MgRb2GeTe4 (I-42m), -1.6% (100) biaxial strain | DFT-PBEsol | elastic strain energy: 2.361 meV atom⁻¹ | mean in-plane stress (negative in compression): -0.711 GPa
ZrS2 (R-3m), -0.5% biaxial strain in the (0001) plane | r2SCAN+D3(BJ) | elastic strain energy: 0.601 meV atom⁻¹ | mean in-plane stress (negative in compression): -0.847 GPa
V3W5 (Im-3m), +1.5% biaxial strain in the (110) plane, other dimensions held | PET-OMat-S (machine-learned potential) | elastic strain energy: 11.41 meV atom⁻¹ | mean in-plane stress (negative in compression): 7.814 GPa
Al5As4Sb (I-4m2), +1% uniaxial strain along [001] | DFT-PBEsol | elastic strain energy: 0.480 meV atom⁻¹ | uniaxial normal stress (compression negative): 0.669 GPa
cubic TaC, +4.5% strain applied along the [110] axis | r2SCAN+SOC (remark: doubtful) | elastic strain energy: 31.39 meV atom⁻¹
HfMgN2 (R-3m), -0.5% strain applied along the [0001] axis | DFT-r2SCAN | elastic strain energy: 0.352 meV atom⁻¹ | uniaxial normal stress (compression negative): -1.892 GPa
A7 Sb, +0.5% (11-20) biaxial strain | PBEsol+SOC | elastic strain energy: 0.368 meV atom⁻¹ | mean in-plane stress (negative in compression): 0.409 GPa
wurtzite AlP, +2% (0001) biaxial strain | DFT-r2SCAN | elastic strain energy: 10.21 meV atom⁻¹ | mean in-plane stress (negative in compression): 3.889 GPa
SnW2S3Se3 (Cm), +1.6% (001) biaxial strain | rVV10 | elastic strain energy: 3.068 meV atom⁻¹ | mean in-plane stress (negative in compression): 1.329 GPa
KCN (Pmmn), sheared by +4.5% between the [001] and [100] axes | PET-OMat-S+D3(BJ) (machine-learned potential) | elastic strain energy: 0.851 meV atom⁻¹ | shear stress: 0.283 GPa
Al2InScN4 (P-4m2), +2.4% biaxial strain parallel to (001), zero out-of-plane strain | SCAN | elastic strain energy: 15.50 meV atom⁻¹ | mean in-plane stress (negative in compression): 8.139 GPa
NbCsNa2O4 (I-42m), -1% (001) biaxial strain | vdW-DF3-opt2 | elastic strain energy: 1.095 meV atom⁻¹ | mean in-plane stress (negative in compression): -0.929 GPa
NiPd2 (I4/mmm), +2% strain applied along the [001] axis | SevenNet-l3i5 (machine-learned potential) (remark: doubtful: it relaxed to a cell whose proportions differ from the given one's by over 8%) | elastic strain energy: 1.240 meV atom⁻¹ | uniaxial normal stress (compression negative): 1.415 GPa
PtTiS2Se2 (P3m1), -3% axial strain along [1-100] at fixed cross-section | HSE06+D3(BJ) | elastic strain energy: 9.388 meV atom⁻¹ | uniaxial normal stress (compression negative): -5.296 GPa
SnGe5S2Te4 (Cm), +1% strain applied along the [100] axis | DFT-PBEsol | elastic strain energy: 0.522 meV atom⁻¹ | uniaxial normal stress (compression negative): 0.660 GPa
InK2RbCl4 (P2/m), -0.75% (001) biaxial strain | DFT-r2SCAN | elastic strain energy: 0.232 meV atom⁻¹ | mean in-plane stress (negative in compression): -0.156 GPa
AgSrSCl (P4/nmm), +1.2% strain applied along the [001] axis | DFT-PBEsol | elastic strain energy: 0.430 meV atom⁻¹ | uniaxial normal stress (compression negative): 0.527 GPa
AsSeCl (P3m1), +3% (0001) biaxial strain | vdW-DF-C09 | elastic strain energy: 12.58 meV atom⁻¹ | mean in-plane stress (negative in compression): 2.800 GPa
P (P2/m), +1% axial strain along [010] at fixed cross-section | r2SCAN+D3(BJ) | elastic strain energy: 1.272 meV atom⁻¹ | uniaxial normal stress (compression negative): 2.052 GPa
hexagonal ZnSe, +1% strain applied along the [11-20] axis | PBEsol+U | elastic strain energy: 0.527 meV atom⁻¹ | uniaxial normal stress (compression negative): 0.748 GPa
PtSnS2Te2 (P2/m), -3.6% axial strain along [100] at fixed cross-section | r2SCAN+D3(BJ) | elastic strain energy: 3.184 meV atom⁻¹ | uniaxial normal stress (compression negative): -1.105 GPa
HgAg2GeTe4 (I-4), +1.5% (001) biaxial strain | DFT-r2SCAN | elastic strain energy: 1.634 meV atom⁻¹ | mean in-plane stress (negative in compression): 0.532 GPa
Ba2PbSnSe3S (Pm), +2% uniaxial strain along [001], other dimensions held | PET-OMat-S (machine-learned potential) | elastic strain energy: 1.474 meV atom⁻¹ | uniaxial normal stress (compression negative): 0.674 GPa
MgCs2I2Cl2 (I4/mmm), -1.5% strain applied along the [100] axis | DFT-r2SCAN | elastic strain energy: 0.540 meV atom⁻¹ | uniaxial normal stress (compression negative): -0.311 GPa